Calculated properties

When orthorhombic LaIn intermetallic (Cmcm, orthorhombic) is calculated with r²SCAN, the product of resistivity and electron mean free path along the least favourable axis is 43.1 ×10⁻¹⁶ Ω m².
When monoclinic rubidium copper oxide (Rb3Cu5O4) (P21/c, monoclinic) is calculated with r2SCAN shifted to the HSE06 gap, the refractive index extrapolated to infinite wavelength is 1.93, the ε_∞ is 3.72, the real part of the complex refractive index at 589 nm is 2.03, the Δn(λ → ∞) is 0.029, the 589 nm birefringence is 0.038 and the Abbe number is 12.